DFT results

Crystal, Space group, System, Functional, Longest distance from Te to its first shell of neighbours [Å], Strain normal to the (001) plane [%]
CdZnTe2, Pmm2, +1% biaxial strain in the (001) plane, DFT-PBE, 2.854, -1.184